Simulation summary

Crystal, System, Functional, Remark, +1/0 trap level above the valence band edge of 4H-SiC [eV]
C dangling bond back-bonded to three Si atoms near the interface of SiO2 on the polar faces of 4H-SiC (model 3), "at a depth of 0.9 Å in 4H-SiC, measured from interface 2 between its C face (000-1) and SiO2", hybrid DFT (HSE06), one site in one model; one charge is only metastable; this method failed its lab check, -0.14